We ran DFT-PBE on orthorhombic Co₂Rh₂Ru₂TiTa (Pmmm, no. 47) (superlattice with a 1 + 1 repeat) and found that its energy of formation is -0.33 eV/atom.

When orthorhombic NiPdPtFe (Pmmm, no. 47) is calculated with MACE-MPA-0 (machine-learned potential), the energy of formation is -0.14 eV/atom.

When trigonal ordered Mg₀.₂₅Cd₀.₂₅Zn₀.₅O (P3m1, no. 156) (superlattice with a 2 + 2 repeat) is calculated with DFT-PBEsol, the energy of formation is -1.65 eV/atom.

When hexagonal HfSi₂C₃ (P6₃mc, no. 186) is calculated with DFT-PBEsol, the energy of formation is -0.08 eV/atom.

We ran DFT (r2SCAN) on orthorhombic VHfO₄ (Cmmm, no. 65) (superlattice with a 1 + 1 repeat) and found that its energy of formation is -3.21 eV/atom.

We ran PET-OMAD-S+D3(BJ) (machine-learned potential) on tetragonal ordered AlSb₀.₅As₀.₅ (P4̄m2, no. 115) (superlattice with a 2 + 2 repeat) and found that its energy of formation is -0.17 eV/atom.

We ran PET-OMat-S (machine-learned potential) on orthorhombic ordered Hf₀.₅Ti₀.₅GeSi (F222, no. 22) (superlattice with a 1 + 1 repeat) and found that its energy of formation is -0.43 eV/atom.

We ran PET-OMAD-S (machine-learned potential) on hexagonal NbSiC₂ (P6₃mc, no. 186) and found that its energy of formation is 0.12 eV/atom.